First-principles data

Nb2Si3C5 [R3m, No. 160], +1% uniaxial strain along [0001]
functional: GGA-PBEsol
average transverse strain: -0.216 %

In6PtGe2O9 [Fm-3m], +1.5% biaxial strain in the (001) plane
functional: GGA-PBEsol
calculated electronic band gap: 1.24 eV